Q: What does revPBE give for Ni2Co2SiGe (space group P-6m2, hexagonal) (at a pressure of 4 GPa)?
A: The density of states within about 0.2 eV of the Fermi level is 0.727 states/eV per atom.

Task: estimate the PBEsol result for an isolated sheet of ReTeSe.
Answer: density of states within about 0.2 eV of the Fermi level 0.634 states/eV per atom and mean in-plane Young's modulus of the sheet 117.3 N/m

Task: estimate the PBEsol result for Pd2GeSi (space group P2_1, monoclinic) (-0.8% (001) biaxial strain).
Answer: density of states within about 0.2 eV of the Fermi level 0.290 states/eV per atom, energy relative to the unstrained cell 0.682 meV/atom and mean in-plane stress, positive in tension -0.951 GPa

Task: estimate the r2SCAN+rVV10 result for Sn2SSe3 (space group P3m1, trigonal) (in the W2SSe3 lattice).
Answer: density of states within about 0.2 eV of the Fermi level 0.503 states/eV per atom